Calculated properties

BN in F-43m, Be on B's site next to a vacancy of N, charge +2, atom: N with 3 B at 1.52 to 1.57 Å and 1 Be at 1.58 Å, 1.6 Å from the defect by PBEsol ΔSCF on r2SCAN geometries (remark: such values missed their lab check) => N 1s core-level shift relative to the perfect crystal 0.33 eV
gaseous CHF2Br, name: bromodifluoromethane by ωB97M-V//ωB97X-D3(BJ) => Br 4p component of the MO hosting the attached electron after dissociation of the anion 90 %, C 2p component of the MO hosting the attached electron after dissociation of the anion 6 %, root-mean-square radius of the orbital occupied by the excess electron in the dissociated anion 1.7 Å
clean IrO2(110), etch step CCl4(g) → CCl3 (on 1 Ir) + Cl (on 1 Ir), where the CCl3 is held only through its Cl, with no bond from its C to the surface (CCl4 breaking its C-Cl bond), cell area 1.20 nm² by r2SCAN+rVV10 => Bader charge of the reacting Ir at the TS 1.72 e, Bader charge of the reacting C at the TS 0.44 e, Bader charge of the reacting Cl at the TS -0.31 e
amorphous Ga-Zn mixed oxide with a molar Ga-to-Zn ratio of 1:2, Zn atom (neighbours O at 1.89, 1.97, 2.01 and 2.02 Å; nearest metal Zn at 2.80 Å; 3.1 Å from the defect) at interstitial H (charge +1; as a hydroxyl; nearest metals Ga at 2.4 Å, Zn at 2.4 Å, Zn at 2.5 Å, Zn at 2.9 Å and Zn at 3.0 Å) by HSE06 on r2SCAN geometries (remark: such values missed their lab check; a learned potential made the glass; includes a lasting rearrangement of the glass) => ⁶⁷Zn quadrupole coupling constant (C_Q) -22.5 MHz, quadrupolar asymmetry parameter ηQ 0.82
one boron atom introduced into the amorphous W2N structure, in one cell, at the most stable site, with nearby atoms W 2.14, W 2.19, W 2.20, W 2.29, W 2.29, W 2.37, W 2.49 Å away by r2SCAN (remark: a most stable site has a host atom moved to another place, and a lower one may have been missed; a learned potential made the glass) => B vibrational frequency (frozen host, lowest of three modes) 445 1/cm, B local vibrational mode (LVM) frequency (middle of three, fixed host) 653 1/cm, ω_max of the three B vibrational modes in the frozen-host approximation 761 1/cm
an O vacancy with added NH near the interface of amorphous HfO2 on amorphous SiO2, 1.2 Å into the amorphous HfO2 from interface 1 by HSE06 (remark: one site in one model; the passivant doesn't stay bonded at the defect; the defect moves or rebonds away from this site; this method missed its lab check) => isotropic hyperfine coupling constant A_iso of the 17O nucleus with the most spin density, charge state +4 -37.2 MHz
amorphous Ga-Zn oxide (Ga:Zn = 5:1), O atom (bonded to 3 Ga; 2.70 Å from the defect) at interstitial H (charge -1; as H on metal; nearest metals Ga at 1.5 Å, Zn at 2.0 Å, Ga at 3.0 Å, Ga at 3.3 Å and Ga at 3.3 Å) by r2SCAN (remark: not checked against measurements; a learned potential made the glass; usually not the lowest form at this charge; includes a lasting rearrangement of the glass; without the cell's charged background, about 0.2 eV higher per unit of positive charge; with the core hole its sign may differ) => O 1s XPS binding energy shift (initial-state approximation) referenced to the mean of all O sites in the defect-free film 0.43 eV, O 1s BE shift (initial state only, same atom, defective minus pristine) 0.23 eV
amorphous indium gallium zinc oxide with an atomic ratio of In:Ga:Zn = 10:1:1, In atom (bonded to 6 O; 3.64 Å from the defect) at interstitial H (charge -1; as a hydroxyl; nearest metals In at 2.5 Å, In at 2.7 Å, In at 2.8 Å, Ga at 2.8 Å and Ga at 2.9 Å) by LAK on r2SCAN geometries (remark: such values missed their lab check, which had only other elements; a learned potential made the glass; it may ionize in a larger cell; metals trap two of the electrons, and in HSE06 such forms are almost never as stable as charge +1) => QCC C_Q for In-115 -98 MHz
low-density amorphous InGaZnO4 (4.75 g/cm³) with an O vacancy, model 3 (168 atoms/cell) by HSE06 (relaxed in HSE06) + transition-state theory with r2SCAN prefactors (remark: a learned potential made the glass; not checked against measurements; the highest saddle's energy is only estimated) => log10 D0 (cm²/s), q = +2, 100–400 °C 0.3
Si0.5Ge0.5(100)-(2×1), with one Cl on each dimer atom, etch step (*Si)GeCl3 → *SiCl + GeCl2(g) (GeCl2 leaving; once the site has reacted with 2 Cl2), at the Ge that starts bonded to Cl at 2.18, Cl at 2.18, Cl at 2.20, Cl at 2.77 and Si at 2.53 Å, whose 2.18 Å bond breaks, whose 2.53 Å bond breaks, 1.22 nm² cell by r2SCAN+rVV10 (remark: this method missed its lab check on barriers; a lower path may exist; includes the strain of a crowded layer; one random arrangement of the alloy) => E_act 0.41 eV
the gas-phase ion-pair formation e⁻ + AuMe(PF3) → AuMe⁺ + PF3⁻ + e⁻ by CCSD(T)//ωB97X-D3(BJ) (remark: not checked against measurements) => thermodynamic threshold (T = 0 K) 11.35 eV
4H-silicon carbide, nearest-neighbor Ga_Si–Ga_Si pair, 4H polytype, charge -1, spin 1/2, on the hexagonal site of Si and the hexagonal site of Si, about Cs symmetry, nucleus: C with 2 Si at 1.82 to 1.83 Å and 2 Ga at 2.01 to 2.03 Å, with the most spin by HSE06 => smallest-magnitude principal component of the carbon-13 HFC tensor -6.31 MHz, intermediate-magnitude principal value of the ¹³C hyperfine tensor -7.59 MHz, largest-magnitude principal value of the ¹³C hyperfine tensor 96.9 MHz, core-polarization correction to the ¹³C Fermi-contact hyperfine coupling -40.6 MHz